Calculated properties

1. Ti2Ge (P6_3/mmc, no. 194): rev-vdW-DF2 lowest optical vibration at Γ 122 cm⁻¹, highest vibration at Γ, without the longitudinal shift 309 cm⁻¹